Computed values

Task: estimate the DFT-PBEsol result for LiGeN (#186).
Answer: V/N 11.9 A^3/atom

Task: estimate the DFT-PBEsol result for K<sub>4</sub>Na<sub>2</sub>AsSb (#187).
Answer: lowest q = 0 optical phonon frequency ν<sub>opt</sub> (minus sign if imaginary) 47.15 cm-1